formula	system	functional	remark	activation barrier (from the adsorbed state) [eV]	transition-state energy (relative to the separated reactants) [eV]	reverse barrier (from the adsorbed products) [eV]	overall barrier (largest rise from any state to a later one, desorption included) [eV]
α-cristobalite SiO2(101) with 4.9 Si-H per nm²	etch step (*O)3SiH + HF(g) + HF(g) → (*O)2SiHF + *OH + HF(g) (HF breaking the Si-O back bond, with a second HF as the proton's relay), supercell cross-section 1.63 nm²	r²SCAN+rVV10	this method missed its lab check on barriers	0.85	0.07	0.42	0.85